Task: estimate the r2SCAN+U result for CsF2FeHO4P (space group C2221, No. 20).
Answer: shear modulus of elasticity 26.6 GPa, E 67.7 GPa, Poisson's ratio ν 0.27, mass per unit volume 3.75 g cm⁻³, B 49.1 GPa and elastic anisotropy index Aᵁ 0.24

Task: estimate the r2SCAN result for Nb2Si2Ti (space group P4/mbm, No. 127).
Answer: mean atomic volume 15.5 A^3/atom

Q: What does r2SCAN+U give for CsF6NiSc (space group Imma, No. 74)?
A: The Ni quadrupolar coupling constant C_Q (absolute value) is 13.6 MHz, the highest pure quadrupole resonance frequency of nickel is 6.81 MHz, the electric field gradient V_zz at Sc is 2.72 ×10²¹ V/m², the EFG asymmetry parameter η at the Sc site is 0.48, the Sc quadrupolar coupling constant C_Q (absolute value) is 14.5 MHz and the highest pure quadrupole resonance frequency of scandium is 3.02 MHz.

Q: What does r2SCAN give for CoPt5 (space group P4/mmm, No. 123)?
A: The elastic stiffness C11 is 440 GPa, the elastic stiffness C12 is 133 GPa, the elastic stiffness C13 is 201 GPa, the elastic stiffness C33 is 336 GPa, the elastic stiffness C44 is 77.0 GPa and the elastic stiffness C66 is 44.3 GPa.

Q: What does r2SCAN+rVV10 give for Cs2Li2HfPo4 (space group C222)?
A: The mean Bader charge on cesium atoms is 0.77 e, the mean Bader charge on lithium atoms is 0.87 e, the mean Bader charge on hafnium atoms is 1.59 e and the mean Bader charge on polonium atoms is -1.22 e.

Q: What does r2SCAN+U give for AlCuO8P2Rb (space group P21/c, No. 14)?
A: The mean Bader charge on rubidium atoms is 0.90 e, the mean Bader charge on copper atoms is 1.30 e, the mean Bader charge on aluminum atoms is 2.61 e, the mean Bader charge on phosphorus atoms is 3.89 e and the mean Bader charge on oxygen atoms is -1.57 e.

Q: What does r2SCAN+rVV10 give for Ca2K2S6U (space group C2/m, No. 12)?
A: The heat of formation is -1.83 eV/atom.

Q: What does r2SCAN give for Ce3Ni2Si4 (space group C2/m, No. 12)?
A: The mean atomic volume is 19.7 A^3/atom.